DFT results

When a PKA on the Al sublattice of aluminium nitride (AlN) (space group P6$_3$mc) (wurtzite structure, bonded to 4 N, 192-atom cell at 0 K, kicked along [-0.52 1 -0.48 0.13], 41° from pointing at a bonded neighbour, on a line that passes 0.4 Å from the Al atom 3.1 Å ahead, one trajectory after a recoil of 61.6 eV) is calculated with RPBE on r2SCAN geometries (remark: not checked against measurements), the trajectory maximum of E$_{pot}$ − E$_{pot}$(perfect crystal) is 45.06 eV.